DFT results

PBEsol predicts that tetragonal CaSiN2 (space group I-42d) has an elastic Debye temperature of 698.2 K.